Simulation summary

low-density amorphous InGaZnO<sub>4</sub> (4.75 g/cm³), In atom (bonded to 5 O; to 4 O without the defect; 3.38 Å from the defect) at interstitial H (charge +1; as a hydroxyl; nearest metals Ga at 2.3 Å, Ga at 2.6 Å, In at 2.7 Å, Ga at 2.9 Å and Ga at 3.1 Å) by LAK on r²SCAN geometries (remark: such values missed their lab check, which had only other elements; a learned potential made the glass; includes a lasting rearrangement of the glass) -> ¹¹⁵In NQCC (C_Q) -155 MHz